Computed values

With PBEsol on HSE06 geometries, we obtain for the complex formed by a P dopant on a Si site and the H interstitial in 4H-SiC (4H polytype, charge +1, spin 1/2, on the hexagonal site of Si, about C3v symmetry, nucleus: C with 4 Si at 1.86 to 1.89 Å, 4.36 Å from the atom with the most spin, mean of 3 alike) (remark: this charge is never the stable one) an isotropic ¹³C hyperfine coupling a of 16.7 MHz, an axial ¹³C hyperfine coupling b (A∥ = a + 2b) of 2.27 MHz and a net spin on the atom (in its Voronoi cell) of 0.023 electrons.